otherwise Cl-passivated Si(001)-2×1 surface with rebonded SB steps, reaction H* + H* → H2(g) (recombinative desorption) at two neighbouring rebonded atoms at a step's foot (Si-H and Ge-H), lateral cell area of 4.73 nm² / r2SCAN+rVV10 (remark: not checked against measurements) / reaction energy with products at infinite separation: 2.02 eV / reaction energy to the adsorbed products, before desorption: 1.97 eV / E_des of the gaseous product: 0.05 eV
gas-phase protolysis of SiCl₂(CH₃)(N(CH₃)₂) by HCl to SiCl₃N(CH₃)₂ + CH₄ / ωB97M-V//ωB97X-D3(BJ) (remark: this method missed its lab check on activation energies) / ΔH‡ (298 K, singlet path, vs. separated reactants): 189.0 kJ mol⁻¹
bare Si(100), with buckled dimers (p(2×2)), reaction CoCp2 → Co(C5H5)* + C5H5* (dissociative adsorption), 1.18 nm² cell / RPBE//r2SCAN+rVV10 (remark: r2SCAN+rVV10 missed its lab check on barriers; a lower path may exist; its electronic state is in doubt; the saddle covers only part of the step) / activation barrier from the adsorbed state: 1.22 eV / transition-state energy relative to the separated reactants: 0.32 eV
restructured fluorinated hexagonal La₂O₃(0001) bearing F, with 3.3 O per nm² each replaced by 2 F, removal of one surface atom as LaF3(g), A = 1.20 nm² per surface cell / HSE06//r2SCAN+rVV10 (remark: not checked against measurements; a rebuilt layer, which a real surface needn't reach; an upper bound; the slab may be too thin) / minimum removal energy over the sites sampled, any ligands coming from the surface: 3.91 eV
a Ge dangling bond (backed by two Si and one Ge) near the interface of SiO2 on relaxed Si0.5Ge0.5(001), 1.4 Å into the Si0.5Ge0.5 from interface 1, total charge 0, reaction: Ge• + H2O → Ge-OH + H / HISS + transition-state theory with a kT/h prefactor (remark: one path at one site in one model; the released atom ends up bonded, not free; not checked against measurements) / log₁₀ of the forward reaction rate (s⁻¹) including zero-point energy at 125 °C: -7.0 / log₁₀ of the forward reaction rate (s⁻¹) including zero-point energy at 400 °C: 1.4 / decadic logarithm of the ZPVE-corrected rate constant of the reverse reaction in s⁻¹ at 125 °C: 1.6 / decadic logarithm of the ZPVE-corrected rate constant of the reverse reaction in s⁻¹ at 400 °C: 6.4
amorphous ternary oxide containing gallium and zinc in a mole ratio of 1 to 2, Zn atom (neighbours O at 1.91, 1.95, 1.96 and 2.13 Å; nearest metal Zn at 2.82 Å; 4.65 Å from the defect) at an O vacancy (charge +1; the missing O was bonded to 1 Ga and 2 Zn; nearest metals Ga at 1.6 Å, Zn at 1.9 Å, Zn at 2.1 Å, Ga at 2.9 Å and Zn at 3.4 Å) / LAK on r2SCAN geometries (remark: a learned potential made the glass; this form is never the stable one in HSE06) / s-projected atomic spin population (PAW sphere): 0.002 electrons / p-electron spin moment of the atom within its PAW sphere: 0.002 electrons / on-site d spin population (PAW sphere): 0.001 electrons
pre-reactive complex in the gas-phase reaction of MoI₄ with (CH₃)₃CNH₂ forming Mo((CH₃)₃CNH)I3 and HI, triplet spin state / ωB97X-D3(BJ) / H–I distance (bond formed in the reaction): 2.80 Å / H–I Mayer BO (bond made in the reaction): 0.02
alpha-cristobalite SiO₂ (101) surface carrying 4.9 × 10¹⁴ single silanols/cm², band of the rock of CH3 bonded to N (mixed with the antisymmetric deformation of CH3 bonded to N; the highest in wavenumber of 3 such; 3 modes per cell) at the reacting site after the step La-O-H* + Hf(NMe2)4 → La-O-Hf(NMe2)3* + HNMe2 (earlier: LaCp3 binds at O-H and loses Cp as CpH, then H2O replaces the grafted group's Cp with OH, releasing CpH (twice)), A_cell = 1.6 nm² / r2SCAN+rVV10 (remark: such values missed their lab check in r2SCAN+rVV10; other bonds also changed, which the equation doesn't show; the product may have lower forms) / intensity-weighted mean harmonic frequency: 1275 cm^-1
clean ZrN(100) surface, ordered monolayer of the amine C6H7N (R-NH2 → RNH2*, R = phenyl), 3.18 molecules/nm², 1 per cell / rev-vdW-DF2 (remark: not checked against measurements) / per-molecule reaction energy ΔEr (from the uncoated surface and gaseous reactant, ΔEr < 0 favorable): -1.25 eV / grafting energy per unit area from the vapour onto the ungrafted surface (negative = favourable): -4.0 eV/nm² / φ (uncoated substrate): 2.73 eV
amorphous In-Ga-Zn oxide (In:Ga:Zn = 2:1:3), O atom (bonded to 1 In and 3 Zn; 2.68 Å from the defect) at an O vacancy with one H 2.2 Å away (charge -1; as H on metal; the missing O was bonded to 1 Ga and 2 Zn; the metals nearest to the vacant site are In at 1.6 Å, In at 1.8 Å, Ga at 2.5 Å, Zn at 2.6 Å and Zn at 3.2 Å) / LAK on r2SCAN geometries (remark: such values missed their lab check; a learned potential made the glass; the structure isn't a minimum in HSE06; metals trap two of the electrons, and in HSE06 such forms are almost never as stable as charge +1; includes a lasting rearrangement of the glass; the sign means little, as η is near 1) / electric quadrupole coupling constant C_Q of the O-17 nucleus: 1.98 MHz
2×1-reconstructed diamond(001) surface, otherwise fully H-terminated, reaction PH2* → PH* + H* (decomposition of an adsorbed fragment; the group's H moves to a surface C atom that is bonded to its site) at the two atoms of one dimer (C-PH2 and bare C), lateral cell area of 1.01 nm² / ωB97M-V//r2SCAN+rVV10 with a CCSD(T) cluster correction (remark: r2SCAN+rVV10 missed its lab check on barriers) / forward activation energy: 0.78 eV / reverse activation energy: 1.92 eV
gaseous CoCp(CO)(NMe3), name: carbonyl(cyclopentadienyl)(trimethylamine)cobalt / B2GP-PLYP-D3(BJ)//ωB97X-D3(BJ) (remark: a ground state's spin is unsure; spin-contaminated) / ΔE_elec(singlet − triplet): -1.24 eV
the gas-phase ligand exchange TaHI4 + SiH4 → TaH2I3 + SiH3I / ωB97X-D3(BJ) / bond length r(Ta–I) (reactant 1, reacting bond): 2.59 Å / first-reactant Mayer bond order for the Ta–I bond that undergoes reaction: 1.26 / first reactant's Hirshfeld charge on tantalum: 0.34 e / Si–H bond length (reacting bond, second reactant): 1.48 Å / BO_Mayer(Si–H) of the reacting bond in reactant 2: 0.96 / net atomic charge of Si in the second reactant from Hirshfeld analysis: 0.29 e
zinc- and titanium-codoped wurtzite AlN, with 16.7% and 16.7% of cation sites occupied, respectively, (0001)-oriented film at +1% biaxial strain, single Al₃₂Zn₈Ti₈N₄₈ special quasirandom structure, lowest unconstrained polarization-switching path found for 48 formula units / r2SCAN+rVV10 / average volume per cation in the transition-state structure: 22.14 Å³ / ratio of lattice constants c/a at the transition state: 1.568 / calculated band gap (at the transition state): 1.15 eV
Al(C₂H₅)₂Cl(ads) on Al-terminated CuAl₂(001), θ phase / detailed balance with unit sticking on r2SCAN+rVV10//rev-vdW-DF2 (remark: the same calculation in rev-vdW-DF2 missed its lab check on binding energies) / base-10 logarithm of the desorption rate constant in s⁻¹ at 200 °C: 0.8
H loss from Ni(CH₂CHCH₂)₂* to give Ni(CH₂CHCH₂)(CH₂CCH₂)* and H* on the Si-terminated (111) facet of NiSi₂ already carrying 15.6 Si adatoms per nm², lateral cell area: 1.15 nm² / rev-vdW-DF2 (remark: this method missed its lab check on clean surfaces' barriers; the barrier may be too low, as DFT didn't follow the whole path) / reaction barrier measured from the adsorbed reactant: 1.87 eV / transition-state energy relative to the gas-phase reactant: -0.10 eV / transition-state destabilisation relative to the clean surface, both energies referenced to the gas (positive = less stable): 1.37 eV
one Zr atom on free-standing monolayer 1T-HfS2 with one S vacancy in the upper face, at the transition state for passing through / r2SCAN+rVV10 (remark: the spin state depends on the k-mesh) / Hirshfeld magnetic moment of Zr: 0.00 μB / spin moment of the whole cell (N↑ − N↓): 0.0 μB
SiH₃Cl* → SiH₃* + Cl* on tetragonal WSi₂(112), Si-terminated, 9.6 CO nm⁻² precoverage, lateral cell area: 1.24 nm² / RPBE//rev-vdW-DF2 (remark: the surface itself rearranges; the layer rearranges into a lower form than its reference; an adsorbed state may be short-lived; the layer has a lower arrangement that the search missed; counts from the reactant's rearranged layer; the top may be too high, as its layer is in a higher form than the reactant's; the search may have missed a lower arrangement of the layer; may include a further rebuilding of the surface; the layer is metastable; the reactant is unbound in this method, so this means little) / reaction barrier measured from the adsorbed reactant: 2.06 eV
polar orthorhombic (Pca21) Hf0.5Zr0.5O2 with Mg on 6.25% of the cation sites and W on 6.25% of the cation sites, stress-free, one quasi-random Hf14Zr14Mg2W2O64 cell, single domain, axis 1 the long one and 3 along the polarization as counted from fluorite / HSE06 hybrid DFT (remark: not checked against measurements) / elastic tensor component C11: 293 GPa / elastic tensor component C22: 382 GPa / elastic tensor component C33: 380 GPa / elastic tensor component C23: 119 GPa / elastic tensor component C13: 75 GPa / elastic tensor component C12: 110 GPa
amorphous In-Ga-Zn-O (In:Ga:Zn = 5:1:6), O atom (bonded to 3 In and 1 Zn at 2.11 to 2.19 Å), no defects, quench #5 / LAK on r2SCAN geometries (remark: such values missed their lab check; a learned potential made the glass; the sign means little, as η is near 1) / electric quadrupole coupling constant C_Q of the O-17 nucleus: -2.07 MHz
interfacial Mo at coincident Ir(111)/w-AlN(0001̄) (N-terminated), areal solute density 1/0.77 nm⁻², commensurate 4:3 surface cells, θ = 30°, ε(AlN) = 1%, 1% / RPBE (remark: the same calculation in r2SCAN missed its lab check; an idealized interface, with no sites tried inside the AlN; the fracture surfaces are metastable) / change in Griffith work of interfacial separation per solute atom (Rice-Wang, negative if embrittling), solute on the iridium fracture surface: -0.15 eV
Ge, defect pair of an In substitutional and a vacancy (InGe–VGe), at the measured lattice, charge -3, atom: In with 6 Ge at 2.82 to 2.83 Å, part of the defect / r2SCAN meta-GGA / net Bader charge on In in the ground state: 0.64 e
Ni atom dissolved interstitially in amorphous GeSe, q = +3 e, Fermi level in mid-gap, arithmetic mean over the global-minimum sites of the cells / r2SCAN+rVV10 on r2SCAN geometries (remark: not checked against measurements; a learned potential made the glass; charge or spin leaves the guest in some cells) / dissolution energy relative to bulk Ni: 0.81 eV / solution energy relative to a free Ni atom: -4.04 eV
diffusion of the pair of substitutional Cu and a vacancy on Ru sites along the Σ9 (221)[1-10] symmetric tilt grain boundary in CsCl-type RuAl / GGA-PBEsol (remark: not checked against measurements) / diffusion barrier along [11̄0]: 1.89 eV / diffusion barrier along [114̄]: 3.11 eV / minimum migration barrier over directions, relative to the bulk value: -0.45 eV / migration barrier in the easiest direction minus the bulk's, plus the segregation energy: -1.30 eV
HfO₂/SiO₂/strained-Si₀.₇₅Ge₀.₂₅(001) stack (Si in-plane lattice parameter), Si dangling bond (backed by two Ge and one O) with added Cl (charge 0; 0.5 Å into the amorphous SiO2 from the Si0.75Ge0.25/SiO2 interface at the channel's lower face; nearest its centre are Si at 1.0 Å, Cl at 1.0 Å and O at 2.1 Å) in a stack / PBEsol on HSE06 geometries (remark: atoms' shifts narrowly missed their lab check; one small model of the interface; the alloy is an ordered stand-in) / defect-induced O 1s BE shift in the initial-state approximation (one atom, 4.4 Å from the defect center): -0.04 eV / defect-induced Ge 2p BE shift in the initial-state approximation (one atom, 4.4 Å from the defect center): 0.03 eV / defect-induced Si 2p BE shift in the initial-state approximation (one atom, 4.4 Å from the defect center): 0.04 eV / defect-induced Si 2p BE shift in the initial-state approximation (one atom, 4.6 Å from the defect center): 0.05 eV / defect-induced Si 2p BE shift in the initial-state approximation (one atom, 4.7 Å from the defect center): 0.02 eV / defect-induced O 1s BE shift in the initial-state approximation (one atom, 4.7 Å from the defect center): -0.02 eV
bare (110)-oriented Mo, band of the bend of NH bonded to two Mo and N (the higher in wavenumber of 2 such; one mode per cell) at the reacting site after the step N2H4 → NHNH2* + H* (N2H4 dissociates at a bond to H), A_cell = 1.1 nm² / r2SCAN+rVV10 (remark: such values missed their lab check in r2SCAN+rVV10; the product may have lower forms) / harm. freq.: 1340 cm^-1 / harmonic wavenumber after deuteration (H → D): 1044 cm^-1
Zn₂SnO₄ (P₄₁₂₂), with 12.5% of Sn replaced by Mo (1.5 × 10^21 cm^-3), neutral dopants in a periodic supercell, undoped r2SCAN lattice parameters, without SOC / LAK on r2SCAN geometries (remark: not checked against measurements) / supercell magnetic moment per dopant atom: 2 μB / local spin moment m_Mo: 1.71 μB / magnetic moment on the ligands of Mo: 0.09 μB
second intermediate in the aqueous cleavage of the Si-N bond of SiF2-NH in the ring SiF2NH(SiH2NH)3 (a cluster model of silicon nitride) by HF2⁻, 3 further explicit waters, etchant at 1 mol/L, associative path; at this point: adduct / ωB97M-V/SMD//B3LYP-D4 / WBI(Si–N_leaving): 0.81 / q_IAO(central Si): 1.94 e / IAO-derived partial atomic charge on the N being displaced: -1.18 e
m-ZrO₂, defect pair of an Al dopant on a Zr site and a vacant O site (AlZr–VO), charge 0, spin 1/2, on the O site with 3 Zr at a mean 2.09 Å, about C1 symmetry, nucleus: Zr with 7 O at 2.07 to 2.29 Å, 3.4 Å from the atom with the most spin / DD-PBE0 on HSE06 geometries (remark: hardly checked against measurements for such a metal; the orbital term is left out, and may be large; the isotropic part lacks core polarization) / axial hyperfine parameter b of ⁹¹Zr (defined by A∥ = a + 2b): 0.47 MHz
cubic Y₂O₃ (Ia3̄), Si dopant on an Y site (SiY), 6-fold O-coordinated Y site, mean distance 2.28 Å, total magnetic moment 1 μB for q = +2 and 0 μB for q = +1 / HISS / generalized coordinate change ΔQ, charge states +2/+1: 2.86 amu^½ Å / max. atomic displacement, +2/+1: 0.16 Å
monoclinic P21/c ZrO₂ co-doped with Y (6.25%) and Mo (3.12%) on the cation sublattice, fully relaxed, single Zr₂₉Y₂MoO₆₄ SQS / HSE06 on r2SCAN+rVV10 geometries (remark: not checked against measurements) / calculated band gap (counting any defect levels): 3.15 eV
argutite (GeO₂), Mo dopant on a Ge site (MoGe), charge 0, spin 1, about D2h symmetry, nucleus: Ge with 6 O at 1.86 to 1.91 Å, 3.47 Å from the atom with the most spin, mean of 4 alike / DD-PBE0 on HSE06 geometries / germanium-73 quadrupole coupling constant (QCC): 18.8 MHz / net unpaired spin inside the atomic Voronoi polyhedron: 0.005 electrons